compound; space group; system; method; remark; result
LaCePt₈; P4/mmm, tetragonal; 1:1 superlattice; DFT (r2SCAN); doubtful; index of refraction n for 589 nm light 3.583
LaYAu₂O₄; P6̄m2, hexagonal; 2:2 superlattice; mBJ; -; calculated band-gap energy 3.3 eV
FePtNi₂; I4̄m2, tetragonal; -; DFT (r2SCAN); -; "average DOS within approximately ±0.4 eV of the Fermi level 0.756 states/eV per atom; spin polarization near the Fermi level -61.66 %; maximum local spin moment 3.234 Bohr magnetons"
Au₂In₃; P3̄m1, trigonal; -; hybrid DFT (HSE06); doubtful: it includes the strain energy of another functional's geometry; formation energy per atom -0.2 eV per atom
Ta4MoWFe2; P4/mmm; 2 + 2 superlattice; DFT (PBEsol); -; cell volume per atom 15 Å^3/atom
SnHgSe₂; -; two-dimensional crystal; DFT (LDA); doubtful; E_vac − E_CBM 4.4 eV
Li₃AgH₄Se₂S₂; P1, triclinic; 1:1 superlattice; optB88-vdW; doubtful: it includes the strain energy of another functional's geometry; formation energy per atom -0.7 eV per atom
Sc2Zr3Ti3P4; Pmn21; 2 + 2 superlattice; hybrid DFT (HSE06); -; average DOS within approximately ±0.4 eV of the Fermi level 0.554 states/eV per atom